Calculated properties

r2SCAN+rVV10 on r2SCAN geometries run on initially bare Si(100), with buckled dimers (p(2×2)), then modified (added HBr: 3.4 per nm²), recoil ejection of Br from the surface, kick along the outward normal to the Br atom, which has 1 Br-Si bond to the surface and is outermost, 1.18 nm² cell at 0 K (remark: the same calculation in r2SCAN missed its lab check on differences between elements' cohesive energies) finished: ΔE for removal of neutral Br to infinity (all atoms frozen) = 3.78 eV